epsilon-Bi2O3 (Pccn, No. 56), under uniaxial strain of +1% in the [100] direction
functional: DFT-r2SCAN
maximum first-shell Bi–neighbour separation r_max: 2.555 Å

rhombohedral CoTiCl6 (R-3, No. 148), in the unit cell of MnTiCl6
functional: TASK
calculated VBM–CBM gap: 1.1 eV

AgCd2AlSe4 (Cm), +3% uniaxial strain along [100]
functional: DFT-r2SCAN
calculated VBM–CBM gap: 0.6 eV

2H-YCuO2 (P63/mmc), -1.5% biaxial strain in the (0001) plane
functional: DFT-HSE06
strain component in the direction normal to (0001): 0.907 %

Y3PdIn5 (P-62m)
functional: AM05
remark: doubtful: it includes the strain energy of another functional's geometry
heat of formation: -0.6 eV per atom

YCoIr4 (Cmmm), at 10 GPa
functional: DFT-r2SCAN
volume: 16 Å^3/atom

orthorhombic Cu2ZrTe3 (Imm2, No. 44)
functional: PET-OMat-S (machine-learned potential)
volume: 29 Å^3/atom

orthorhombic EuCa2Sn4 (Immm, No. 71)
functional: DFT-HSE06
compression modulus: 37 GPa